Computed values

A Ru-for-Si substitution in Si$_2$CN$_4$ (silicon carbodiimide nitride) in Aea2 was studied in DD-RSH-CAM, where its nearest-neighbour distance d$_{NN}$ of Ru (neighbour: N), charge -4 equals 2.08 angstrom and its displacement of Ru from the lattice site in charge state -4 equals 0.68 angstrom.